Computed values

At the DFT-r2SCAN level, GaFe3Ta2As (space group R3m, rhombohedral) shows a density of 11.65 g/cm³, an energy above competing phases of 170 meV/atom and a cohesive energy of 5.23 eV/atom.
According to DFT-r2SCAN, a neutral vacant O site in AlGaBeO4 (space group Pnma, orthorhombic) has a change of the net moment by a vacancy of 0.00 μB.